gaseous GaClBr2 (name: dibromochlorogallium) was studied in binary-encounter-Bethe (BEB) theory on G0W0 levels//ωB97X-D3(BJ) (remark: not checked against measurements), where its total electron-impact ionization cross section at 100 eV equals 13.3 Å², its total electron-impact ionization cross section at 200 eV equals 10.3 Å², its total electron-impact ionization cross section at 500 eV equals 6.13 Å² and its total electron-impact ionization cross section at 1000 eV equals 3.77 Å².